DFT results

crystal	space group	system	theory	remark	result
face-centered cubic Co	-	(110) face, t_film = 6.2 Å	DFT-PBE	-	density of states within about 0.2 eV of the Fermi level 1.233 states/eV per atom; spin polarisation near the Fermi level -75.53 %; largest spin moment on one atom 1.839 μB
Zr2Au	I4/mmm	(100) surface, 8.3 Å film	WC	-	density of states within about 0.2 eV of the Fermi level 1.051 states/eV per atom
TiMoP2	Imm2	(010) surface, 9.8 Å film	DFT-r2SCAN	doubtful: the average over energy may be far from the value at the Fermi level itself, and can even change the other way	density of states within about 0.2 eV of the Fermi level 0.444 states/eV per atom
FeSnAs	Pmn21	(100) surface, 7.5 Å film	DFT-PBEsol	doubtful	density of states within about 0.2 eV of the Fermi level 0.555 states/eV per atom
SiAl2	P-3m1	(10-10) face, t_film = 22.2 Å	LDA (VWN)	-	density of states within about 0.2 eV of the Fermi level 0.399 states/eV per atom
hexagonal VSi2	-	(0001) face, t_film = 4.2 Å	DFT-PBEsol	-	density of states within about 0.2 eV of the Fermi level 0.793 states/eV per atom
Cd2NF	R-3m	(11-20) face, t_film = 6.9 Å	DFT-PBEsol	doubtful	density of states within about 0.2 eV of the Fermi level 0.192 states/eV per atom
PdAu2	I4/mmm	-	DFT (LDA)	-	density of states within about 0.2 eV of the Fermi level 0.371 states/eV per atom; mean Fermi velocity 8.450 10⁵ m/s